Simulation summary

| Formula | Symmetry | Case | Functional | Remark | Result |
|---|---|---|---|---|---|
| TiN | Fm-3m | Y migration by the vacancy mechanism, on Ti's site, paired with a vacancy of Ti, rich limits set by the pure elements or spontaneous vacancies, ignoring other compounds | r2SCAN | this method missed its lab check; diffusion in real samples may be far faster | diffusion activation energy at the equilibrium vacancy concentration under Ti-rich conditions 5.76 eV; diffusion activation energy at the equilibrium vacancy concentration under N-rich conditions 3.55 eV |
| rhodium silicide | Pnma | vacancy-mediated migration of Au, substitutional on the Rh site, paired with a Rh vacancy, b < a < c setting, chemical potentials limited by the elemental phases or spontaneous vacancy formation, competing compounds neglected | RPBE on r2SCAN geometries | the same calculation in r2SCAN missed its lab check; an upper bound; diffusion in real samples may be far faster | diffusion activation energy at the equilibrium vacancy concentration under Rh-rich conditions 5.19 eV; diffusion activation energy at the equilibrium vacancy concentration under Si-rich conditions 3.61 eV |
| molybdenum phosphide | P-6m2 | vacancy-mediated migration of Mg, Mo sublattice, paired with V_Mo, rich limits at the elemental references or the onset of spontaneous vacancy formation, other compounds not considered | RPBE on r2SCAN geometries | the same calculation in r2SCAN missed its lab check; a structure wasn't relaxed in its final electronic state; a saddle isn't fully relaxed; diffusion in real samples may be far faster | diffusion activation energy at the equilibrium vacancy concentration under Mo-rich conditions 5.64 eV; diffusion activation energy at the equilibrium vacancy concentration under P-rich conditions 4.39 eV |
| rhenium | P63/mmc | vacancy-mediated migration of Mg, Re-site substitutional–vacancy pair, vacancy also on the Re site | RPBE on r2SCAN geometries | the same calculation in r2SCAN missed its lab check on differences between solutes | activation energy for diffusion including vacancy formation, thermal equilibrium vacancies 4.51 eV; extrinsic diffusion activation energy (fixed vacancy concentration) 1.39 eV |
| Al3Ru2 | I4/mmm | vacancy-mediated migration of Cr, Al sublattice, paired with V_Al, rich limits at the elemental references or the onset of spontaneous vacancy formation, other compounds not considered | r2SCAN | this method missed its lab check; an upper bound; diffusion in real samples may be far faster | diffusion activation energy at the equilibrium vacancy concentration under Ru-rich conditions 2.87 eV; diffusion activation energy at the equilibrium vacancy concentration under Al-rich conditions 4.15 eV |
| molybdenum disilicide | I4/mmm | vacancy-mediated migration of Nb, Mo sublattice, paired with V_Mo, rich limits at the elemental references or the onset of spontaneous vacancy formation, other compounds not considered | r2SCAN | this method missed its lab check; may not be converged with the cell's size; a structure wasn't relaxed in its final electronic state; an upper bound; diffusion in real samples may be far faster | diffusion activation energy at the equilibrium vacancy concentration under Mo-rich conditions 10.34 eV; diffusion activation energy at the equilibrium vacancy concentration under Si-rich conditions 8.93 eV |
| cobalt disilicide | Fm-3m | vacancy-mediated migration of Ir, Co sublattice, paired with V_Co, rich limits at the elemental references or the onset of spontaneous vacancy formation, other compounds not considered | PBEsol on r2SCAN geometries | the same calculation in r2SCAN missed its lab check; an upper bound; diffusion in real samples may be far faster | diffusion activation energy at the equilibrium vacancy concentration under Co-rich conditions 4.68 eV; diffusion activation energy at the equilibrium vacancy concentration under Si-rich conditions 2.95 eV |
| titanium monosilicide | Pnma | vacancy-mediated migration of La, on the Si site, paired with a V_Si, axes b < c < a, rich limits from the pure elements or spontaneous vacancy formation, competing phases ignored | optB86b-vdW on r2SCAN geometries | the same calculation in r2SCAN missed its lab check; diffusion in real samples may be far faster | diffusion activation energy at the equilibrium vacancy concentration under Ti-rich conditions 2.06 eV; diffusion activation energy at the equilibrium vacancy concentration under Si-rich conditions 3.60 eV |